Computed values

Q: What does PBEsol give for a neutral palladium monovacancy in Pd2NiZn in P4/mmm, No. 123 (32-atom supercell)?
A: The DOS within ~0.4 eV of EF is 1.029 states/eV per atom, the spin polarisation near the Fermi level is -31.13 %, the net magnetic moment of the simulation cell (spin only) is 3.409 μB and the largest single-site spin moment (m_max) is 0.458 μB.

Q: What does PBEsol give for a neutral palladium monovacancy in Pd6AuIn8 in R-3, No. 148 (30-atom supercell)?
A: The DOS within ~0.4 eV of EF is 0.379 states/eV per atom.

Task: estimate the PBEsol result for a titanium-on-ruthenium substitution in orthorhombic ruthenium diboride (sublattice concentration 1/8).
Answer: DOS within ~0.4 eV of EF 0.238 states/eV per atom

Q: What does HSE06 give for a selenium-on-antimony substitution (next to 1 Al and 3 In) in InAl5P4Sb2 in P3m1, No. 156 (sublattice concentration 1/6)?
A: The DOS within ~0.4 eV of EF is 0.162 states/eV per atom.

Task: estimate the AM05 result for a substitutional sodium impurity in α-tin (sublattice concentration 1/32).
Answer: DOS within ~0.4 eV of EF 0.241 states/eV per atom

Q: What does r2SCAN give for spinel Mg2VO4?
A: The DOS within ~0.4 eV of EF is 0.365 states/eV per atom, the spin polarisation near the Fermi level is 100 % and the largest single-site spin moment (m_max) is 1.017 μB.

Q: What does HSE06 give for a neutral carbon interstitial defect in La2MnRh4Ge3 in P-4m2, No. 115 (30-atom supercell) (remark: not the ground state)?
A: The DOS within ~0.4 eV of EF is 0.429 states/eV per atom, the spin polarisation near the Fermi level is 5.93 %, the net magnetic moment of the simulation cell (spin only) is 10.96 μB and the largest single-site spin moment (m_max) is 4.228 μB.

Task: estimate the PBEsol result for a cadmium-on-gold substitution in CaPdAuAg in I-4m2, No. 119 (sublattice concentration 1/8).
Answer: DOS within ~0.4 eV of EF 0.283 states/eV per atom

Q: What does PBEsol give for Eu substituting for Ba in Ba2Zn2SiSn in P-6m2 (1 in 8)?
A: The DOS within ~0.4 eV of EF is 0.715 states/eV per atom, the spin polarisation near the Fermi level is 46.49 %, the net magnetic moment of the simulation cell (spin only) is 7.165 μB and the largest single-site spin moment (m_max) is 6.856 μB.

Task: estimate the PBEsol result for Ba2Cu4AsSb3 in C222.
Answer: DOS within ~0.4 eV of EF 0.331 states/eV per atom

Q: What does PBEsol give for MnCo4Ru in Amm2, No. 38 (remark: doubtful)?
A: The DOS within ~0.4 eV of EF is 1.394 states/eV per atom, the spin polarisation near the Fermi level is -5.30 %, the largest single-site spin moment (m_max) is 0.706 μB and the ΔH_mix relative to MnRu5 (Amm2) and MnCo5 (Amm2) is 28.87 meV per atom.

Task: estimate the r2SCAN result for Ag5PdAl9 in R3.
Answer: DOS within ~0.4 eV of EF 0.248 states/eV per atom and ΔH_mix relative to Ag2Al3 (P-3m1) and Pd2Al3 (P-3m1) -12.95 meV per atom

Task: estimate the r2SCAN+SOC result for Si substituting for P (8-fold site) in WP2 in C2/m (1 in 24).
Answer: DOS within ~0.4 eV of EF 0.310 states/eV per atom

Task: estimate the HSE06 result for a neutral phosphorus monovacancy in BiP (bismuth phosphide) in P2/m, No. 10 (32-atom supercell).
Answer: DOS within ~0.4 eV of EF 0.191 states/eV per atom

Q: What does PBEsol give for CrPt7 in Fm-3m, No. 225?
A: The DOS within ~0.4 eV of EF is 1.294 states/eV per atom, the spin polarisation near the Fermi level is 24.24 % and the largest single-site spin moment (m_max) is 2.987 μB.

Task: estimate the PBEsol result for Zn substituting for Au in RhPt6Au in P4/mmm (1 in 4).
Answer: DOS within ~0.4 eV of EF 1.381 states/eV per atom